Relaxed structures from a DFT study of the gas-phase protolysis IrH(CO)4 + HI → IrI(CO)4 + H2

They can include metastable forms and fragments. Learned potentials proposed many of the starting structures.

A free molecule (4 C, 1 I, 1 Ir and 4 O atoms, singlet), relaxed in ωB97X-D3(BJ):
10
pbc="F F F"
Ir -0.048 -0.054 0.058
C -0.863 -1.136 -1.365
O -1.35 -1.779 -2.165
C -1.071 1.426 0.847
O -1.677 2.263 1.32
C 1.541 -0.732 0.993
O 2.442 -1.141 1.552
C 0.935 1.055 -1.135
O 1.523 1.718 -1.848
I -1.433 -1.62 1.741
